Computed values

Within r2SCAN+rVV10, bis(ethylcyclopentadienyl)ruthenium adsorbed on a full inhibitor layer of bis(dimethylamino)dimethylsilane (bound by SiMe2(NMe2)2 + H* → SiC4H12N* + C2H7N; 2.0 per nm²), less one molecule per cell, on amorphous MoO3 with 4.1 OH/nm² (model of the native oxide on Mo) (in-plane cell area 1.46 nm²) (remark: one patch of a glass that a learned potential made; the adsorbed precursor is ionized, so this holds only at about one per cell) is found to have a smallest separation between an H atom of the molecule and an N atom of an inhibitor of 2.41 Å, a height of the precursor Ru atom above the topmost heavy atom of the undisturbed layer of -0.6 Å and a Bader charge of the adsorbate of 0.48 e. Bis(ethylcyclopentadienyl)ruthenium adsorbed on a full inhibitor layer of 1,2,4-triazole (bound by triazole → C2H2N3* + ½ H2; 5.4 per nm²), less one molecule per cell, on clean Cu(111) (in-plane cell area 1.48 nm²) was studied in r2SCAN+rVV10, where its smallest separation between an H atom of the molecule and an N atom of an inhibitor equals 2.40 Å, its height of the precursor Ru atom above the topmost heavy atom of the undisturbed layer equals 3.6 Å and its Bader charge of the adsorbate equals 0.23 e.